DFT results

compound & space group & method & calculated E$_{g}$ [eV] & experiment \\
\hline
MgSi4C4O & R3m & an optimally tuned hybrid & 3.5 & - \\
Au$_{3}$Ti$_{8}$N$_{6}$ & #160 & r²SCAN & 0.0 & - \\
Fr$_{2}$O & #225 & HSE & 2.0 & - \\
Ti$_{3}$O$_{3}$(AsO$_{4}$)$_{2}$ & #15 & HSE & 4.9 & - \\
KAuO & I4/mmm & HSE & 2.8 & - \\
thortveitite-type In$_{2}$Ge$_{2}$O$_{7}$ & - & r²SCAN & 2.7 & band gap = 4.43 eV \\
Al$_{2}$WO$_{6}$ & #136 & DD-r2SCANH with spin-orbit coupling & 3.9 & - \\
NaBiTiO$_{4}$ & #14 & HSE & 3.9 & - \\
TiS$_{3}$ & #11 & HSE & 1.1 & band gap = 1.3 eV \\
ordered AlSb$_{0.5}$As$_{0.5}$ & #160 & DD-RSH-CAM with spin-orbit coupling & 1.1 & - \\
Pt$_{4}$Sn$_{5}$ & #194 & r²SCAN & 0.0 & - \\
SrSn2O5 & Cmcm & HSE & 3.1 & - \\